Q: What does PBEsol give for ordered MnAl1.5Ga1.5 (space group No. 21)?
A: The near-Fermi-level density of states (DOS, window half-width ≈ 0.2 eV) is 0.380 states/eV per atom, the near-EF spin polarization is 40.57 % and the maximum local spin moment is 1.960 μ_B.

Task: estimate the MS-B86bl result for V2GaC (space group P63/mmc) (+1% uniaxial strain along [1-100]).
Answer: near-Fermi-level density of states (DOS, window half-width ≈ 0.2 eV) 0.571 states/eV per atom

Task: estimate the LDA result for MnFe2Pb3 (space group Cmmm).
Answer: near-Fermi-level density of states (DOS, window half-width ≈ 0.2 eV) 0.870 states/eV per atom, near-EF spin polarization -32.82 % and maximum local spin moment 2.225 μ_B

Task: estimate the OFR2 result for V2Pd3 (space group No. 139).
Answer: near-Fermi-level density of states (DOS, window half-width ≈ 0.2 eV) 1.010 states/eV per atom

Task: estimate the r2SCAN+rVV10 result for Cu3AuSn6 (space group No. 166) (on the lattice of Pd3AuSn6).
Answer: near-Fermi-level density of states (DOS, window half-width ≈ 0.2 eV) 0.410 states/eV per atom

Q: What does SCAN give for BaHgPb (space group No. 194)?
A: The near-Fermi-level density of states (DOS, window half-width ≈ 0.2 eV) is 0.119 states/eV per atom.

Q: What does r²SCAN give for ScIn4 (space group No. 11)?
A: The near-Fermi-level density of states (DOS, window half-width ≈ 0.2 eV) is 0.423 states/eV per atom.

Q: What does LDA give for Mg3Pd4In2 (space group No. 164)?
A: The near-Fermi-level density of states (DOS, window half-width ≈ 0.2 eV) is 0.357 states/eV per atom.